Calculated properties

| formula | space group | case | theory | calculated band gap [eV] |
|---|---|---|---|---|
| tetragonal Fe2NpSi2 | I4/mmm | - | LDA | 0.00 |
| In5Ti2 | - | (100) slab, roughly 10 Å in thickness, outermost In sites occupied by Cd | HSE | 0.00 |
| orthorhombic Bi2CsF7 | Cmmm | (100) surface, 7.3 Å slab | HISS | 5.63 |
| CY3 | - | (11-20) slab, slab thickness of about 7 Å | HSE | 0.00 |